First-principles data

[PET-OMat-S+D3(BJ) (machine-learned potential)] Y6ScGaN8 (C2/m), +3% uniaxial strain along [010], other dimensions held: elastic strain energy = 11.58 meV/atom, longitudinal stress in uniaxial tension (+) or compression (−) = 8.900 GPa
[PET-OMAD-S (machine-learned potential)] Cd₈SSe₄Te₃ (P3m1), +1% isotropic strain within the (0001) plane: elastic strain energy = 1.417 meV/atom, mean in-plane stress σ_∥ (positive = tensile) = 0.749 GPa
[DFT (r2SCAN)] BaSrHf₂O₆ (P4/mmm), +1% [110] uniaxial strain: elastic strain energy = 1.069 meV/atom, longitudinal stress in uniaxial tension (+) or compression (−) = 2.592 GPa
[DFT (r2SCAN)] CuPt-ordered InGaSb₂, -1% [112̄0] uniaxial strain (remark: doubtful: it includes the strain energy of another functional's geometry): elastic strain energy = 1.300 meV/atom